Calculations on tetragonal CaLa₂Rh₄Sn₃ (#115) with r2SCAN yield an ε2^inter(3 eV) of 11 and an ε2^inter(5 eV) of 5.6.